* LiNbO3-type LiTaO3, platinum interstitial: r2SCAN meta-GGA shortest Pt–O bond length, q = 0 1.97 angstrom, shortest Pt–O bond length, q = -2 2.21 angstrom
* HfSiO4 [I41/amd], Pt on Si's site: r2SCAN meta-GGA (remark: this charge state isn't settled) shortest Pt–O bond length, q = +2 1.81 angstrom, off-center distance of the Pt dopant, charge state +2 0.30 angstrom